First-principles data

Crystal & Symmetry & Method & Elastic constant C33 [GPa] & Elastic constant C44 [GPa] & Elastic constant C66 [GPa] & measured \\
\hline
rock-salt magnesium sulfide & No. 225 & BLYP & 119 & 55.3 & 55.3 & - \\
CsCl-type TmCd & Pm-3m & OFR2 & 90.5 & 51.3 & 51.3 & - \\
alpha-zirconium & No. 194 & PBE+D3 & 174 & 23.6 & 43.4 & C33 164.8 GPa (hcp, single crystal, 298 K), C44 32 GPa (hcp, single crystal, 298 K), C66 43.2 GPa (α, single crystal, 73 K) \\
corundum-type vanadium sesquioxide & No. 167 & BEEF-vdW & 323 & 119 & 81.1 & C33 336 GPa (high-temperature metallic phase, 273 K), C44 80 GPa (trigonal, single crystal, 293 K, ultrasonic) \\